First-principles data

compound & symmetry & system & theory & remark & surface energy [J/m2] \\
\hline
SrZn2GeSi & I4mm & (100) surface, 8.7 Å film & DFT (PBEsol) & - & 0.89 \\
(001)-oriented Bi$_{2}$Te$_{2}$Se surface & P2$_{1}$/m & 11.9 Å thick film & PET-MAD-S 1.6 (machine-learned potential) & - & 0.35 \\
(11$\bar{2}$0)-oriented WC-type HfS surface & - & 8.4 Å thick film & DFT (PBEsol) & - & 2.09 \\
(101)-oriented Sc$_{3}$Pt$_{2}$In surface & P4/mmm & 9.4 Å thick film & DFT (r2SCAN) & - & 1.56 \\
Sr2CuO2ClBr & I4mm & (100) surface, 7.9 Å film & DFT (r2SCAN) & - & 0.85 \\
NpOs2Si2 & I4/mmm & (100) surface, 4.1 Å film & DFT-LDA & doubtful: it includes the strain energy of another functional's geometry & 2.45 \\
HfNb2Mo & P4/mmm & (110) surface, 6.8 Å film & r2SCAN+SOC & - & 2.22 \\
(100)-oriented Ca$_{2}$CdAs$_{2}$ surface & Cmc2$_{1}$ & 8.6 Å thick film & GAM & doubtful: it includes the strain energy of another functional's geometry & 0.71 \\
(001)-oriented Ir$_{2}$Rh surface & Immm & 4.0 Å thick film & DFT (PBEsol) & - & 3.46 \\
(100)-oriented SrS$_{3}$ surface & P$\bar{4}$2$_{1}$m & 6.7 Å thick film & DFT-LDA & doubtful: it includes the strain energy of another functional's geometry & 0.44 \\
(010)-oriented Ru$_{3}$Co$_{2}$Cu surface & Amm2 & 5.2 Å thick film & DFT (r2SCAN) & doubtful: it includes the strain energy of another functional's geometry & 2.65 \\
(101)-oriented Mg$_{5}$Pt$_{3}$ surface & I4/mcm & 9.4 Å thick film & hybrid DFT (HSE06) & doubtful: it includes the strain energy of another functional's geometry & 1.07 \\